Computed values

Q: What does DFT (PBEsol) give for the (100) surface of Mg3MnO4 in I4/mmm (8.5 Å film) (remark: not the ground state)?
A: The surface energy is 0.9 J/m2.

Task: estimate the AM05 result for the (110) surface of RuCoGaGe in F-43m (6.2 Å film).
Answer: average DOS within approximately ±0.2 eV of the Fermi level 0.855 states/eV per atom

Task: estimate the hybrid DFT (HSE06) result for the VTa2O6 (010) surface in C2/m, no. 12 (film thickness 5.6 Å).
Answer: average nearest-neighbor distance ⟨dNN⟩ 1.884 angstrom, slab thickness d between the centres of the outermost atoms 4.513 angstrom and shortest interatomic distance d_min 1.770 angstrom

Q: What does DFT (r2SCAN) give for neutral v_Co in CoMnV6 in P4/mmm, no. 123 (calculated in a cell of 32 atoms)?
A: The mean radial displacement of the defect's first coordination shell (positive outward) is -0.064 angstrom and the maximum host-atom displacement is 0.064 angstrom.

Task: estimate the DFT (PBEsol) result for Ti substituting for Nb (next to 2 Nb, 4 Ni and 6 Rh) in NbRhNi in Amm2 (8.33% Ti).
Answer: average DOS within approximately ±0.4 eV of the Fermi level 0.710 states/eV per atom

Task: estimate the r2SCAN+rVV10 result for Ru_Sb (3-fold site) in Sb2AsS2 in C2/m, no. 12 (site fraction 1/12).
Answer: total spin magnetic moment of the cell 0.958 μ_B and largest on-site spin moment 0.501 μ_B

Task: estimate the DFT (PBEsol) result for a (001) thin film of AuRa2O3 (≈13-Å-thick layer with the outermost Ra substituted by Ca, indices in the ordered crystal's lattice basis).
Answer: average nearest-neighbor distance ⟨dNN⟩ 2.227 angstrom, vertical height h between the lowest and highest atoms 10.65 angstrom and minimum distance d_min from a substitution site to any atom in the rest of the slab 2.401 angstrom

Q: What does mBEEF give for the BiAlS2 (11-20) surface in R-3m, no. 166 (film thickness 8.7 Å)?
A: The average DOS within approximately ±0.2 eV of the Fermi level is 0.229 states/eV per atom.

Task: estimate the AM05 result for LuHOSe in P21/m (remark: doubtful).
Answer: orientationally averaged effective hole mass (harmonic average) 0.716 m_0

Q: What does DFT (r2SCAN) give for Al2AuPtCa in P4/nmm, no. 129?
A: The enthalpy of formation is -0.9 eV/atom.

Q: What does DFT (LDA) give for the In3Ti (100) surface in I4/mmm, no. 139 (film thickness 8.3 Å) (remark: doubtful: it includes the strain energy of another functional's geometry)?
A: The surface energy is 1.3 J/m2.

Q: What does DFT (r2SCAN) give for the TiTl2Cl2Br4 (110) surface in C2/m, no. 12 (film thickness 11.5 Å)?
A: The VBM depth below vacuum is 6.9 eV.